First-principles data

Li₃Lu(BO₃)₂ (space group P3̄, #147)
functional: r2SCAN
enthalpy of formation: -2.8 eV/atom